DFT-PBEsol predicts that Cu3AgBi2O8 in P-1 has a net moment of 0.0 μB/atom.
DFT-HSE06 gives the Bi_Mn defect in LiCu3MnSe4 in P-43m (sublattice concentration 1/4) a net spin moment of the cell of 8 μB and a largest spin moment on one atom of 4.022 μB.
rev-vdW-DF2 gives the (101) surface plane of Y5Pd4In in P4/mmm (3.4-Å-thick slab) a density of states within about 0.2 eV of the Fermi level of 1.011 states/eV per atom.
BEEF-vdW gives Y substituting for Cr in Cr2GaC MAX phase in P63/mmc (1 in 16) (remark: doubtful) a density of states within about 0.4 eV of the Fermi level of 0.753 states/eV per atom, a spin polarisation near the Fermi level of 18.11 %, a net spin moment of the cell of 8.123 μB and a largest spin moment on one atom of 1.656 μB.
DFT-HSE06 gives the (110) surface of CoAsO4 in Imma (4.0 Å film) an ionization energy of 8.6 eV.
HISS gives the (110) surface plane of Sc2ZnGa in Fm-3m (4.7-Å-thick slab) a calculated band gap of 0.0 eV.
MACE-MPA-0 (machine-learned potential) gives PbTiAlSnO6 in Pm (remark: doubtful: it relaxed to a cell whose proportions differ from the given one's by over 8%) a volume of 13 Å³/atom.
PET-OMAD-S (machine-learned potential) gives the (110) surface plane of RuRhZnSn in F-43m (4.4-Å-thick slab) a surface energy of 1.7 J/m2.
rVV10 gives the Sb_Se defect (site 4 of 7) in Hf3Ta2S3Se7 in P3m1 (sublattice concentration 1/21) a density of states within about 0.4 eV of the Fermi level of 0.407 states/eV per atom.
DFT-HSE06 predicts that Zn substituting for Bi (site 2 of 2) in rhombohedral BaBiO3 in R-3 (1 in 6) (remark: doubtful: the cell isn't fully relaxed) has a substitution energy of 0.3 eV.
DFT-PBEsol gives La2SeS3 in Pc a volume of 23 Å³/atom.
DFT-HSE06 predicts that the (100) surface plane of VGeSb in P4/nmm (7.2-Å-thick slab) has a density of states within about 0.2 eV of the Fermi level of 0.212 states/eV per atom, a spin polarisation near the Fermi level of -61.28 % and a largest spin moment on one atom of 2.080 μB.